BeCrO3 (Pmn21) was studied in DFT (r2SCAN), where its volumetric mass density equals 4.29 g/cm³, its ΔE vs. competing phases equals 35 meV per atom, its cohesive energy E_c equals 5.63 eV per atom and its total DOS at the Fermi energy equals 0.09 per eV per atom.